Compound	Symmetry	System	Functional	Result
TiNbCr4	F-43m, no. 216	-	PBEsol	volume 13 Å³ per atom
Ba2SrH3O3Br3	R3	-	MACE-MPA-0 (machine-learned potential)	shear modulus (Hill average) 8.31 GPa; Young's modulus (Hill average) 22.97 GPa; highest zone-centre vibration of the computed cell 3603 cm⁻¹; energy of mixing from SrHOBr and BaHOBr in the P3m1 structure -2.013 meV/atom; Poisson's ratio (Hill average) 0.382; longitudinal speed of sound in a polycrystal 3.276 km/s
Cu2AgC3N3S3	Cm, no. 8	-	HSE03	longitudinal speed of sound in a polycrystal 4.166 km/s; transverse speed of sound in a polycrystal 2.005 km/s; elastic Debye temperature 248.7 K
VIrCo	P6_3/mmc, no. 194	(0001) in-plane biaxial strain of +0.75%	MS2	density of states within about 0.2 eV of the Fermi level 0.655 states/eV per atom
Ta3Te2	I4/mmm, no. 139	-	HSE06+D3(BJ)	computed band gap 0.0 eV
B2 NiMn	Pm-3m	+1.5% uniaxial strain along [111]	r²SCAN-L	density of states within about 0.2 eV of the Fermi level 0.712 states/eV per atom; mean Fermi velocity 3.352 10⁵ m/s; spin polarisation near the Fermi level -56.09 %; largest spin moment on one atom 3.714 μB; energy relative to the unstrained cell 4.237 meV/atom; uniaxial stress, positive in tension 3.593 GPa
CaZrF6 (calcium hexafluorozirconate)	C2/m, no. 12	constrained to the CaTiF6 lattice	r2SCAN	lowest optical phonon at the zone centre (negative if imaginary) -54.36 cm⁻¹; mean electronic relative permittivity 1.992; long-wavelength refractive index (mean over directions) 1.411
SnGeC6	P3m1	-	HSE06	volume 10 Å³ per atom
K2LaYO4	P2/m, no. 10	-	PBEsol	lowest optical phonon at the zone centre (negative if imaginary) 86.71 cm⁻¹; mean electronic relative permittivity 3.704; long-wavelength refractive index (mean over directions) 1.925
MgZn2S3	P-3m1, no. 164	-	r2SCAN	energy of formation -1.0 eV per atom
LaRh2B2N	I4/mmm, no. 139	-	PBEsol	lowest optical phonon at the zone centre (negative if imaginary) 116.7 cm⁻¹; resistivity from phonons at 300 K (in the basal plane) 10.55 μΩ cm; resistivity from phonons at 300 K (along c) 9.584 μΩ cm; electron-phonon coupling constant λ 0.207; electrons' mean free path at 300 K 19.97 nm
Sr2TiPbO6	C2/m, no. 12	-	SOGGA	energy of formation -2.5 eV per atom
HfPdNiGa	F-43m	-	vdW-DF2	energy of formation -0.5 eV per atom
Ti2Au	I4/mmm, no. 139	-	r2SCAN	energy of formation -0.4 eV per atom
MgCdO2	R3m	-	r²SCAN+D3(BJ)	mean electron mass 0.25 electron masses
Y2NiGa	P4/mmm, no. 123	-	PBEsol+DMFT	largest lasting moment of a d shell in the paramagnet 0.103 μB; largest instantaneous moment of a d shell 1.024 μB; mass enhancement of the quasiparticles 1.134